Within rVV10, monoclinic C7H3F2As (P2_1/m) is found to have a ΔH_f of -0.2 eV/atom.